When K2HgBr2Cl2 (C2/m, no. 12) is calculated with SOGGA (remark: doubtful: it includes the strain energy of another functional's geometry), the energy of mixing from K2HgCl4 and K2HgBr4 in the C2/m structure is 1.799 meV/atom.
We ran GGA-PBEsol on K2HgBrCl3 (Cm) (remark: doubtful: the cell and its end members may not have kept one structure) and found that its energy of mixing from K2HgCl4 and K2HgBr4 in the C2/m structure is 0.883 meV/atom.